DFT results

## Rh3Cu (P-6m2), (11-20) surface, 8.0 Å film
r²SCAN-L results
work function Φ: 4.43 eV

## WRu2Si, (110) film, about 8 Å thick (on the ordered crystal's own axes), with Ni for the outermost Ru
rev-vdW-DF2 results
work function Φ: 4.64 eV